Q: What does r2SCAN give for Ru3Ir [Immm]?
A: The density of states within about 0.2 eV of the Fermi level is 1.548 states/eV per atom and the mean Fermi velocity is 3.197 10⁵ m/s.

Task: estimate the HSE12s result for AgCd$_2$InSe$_4$ [I$\bar{4}$2m].
Answer: computed smallest direct gap 1.318 eV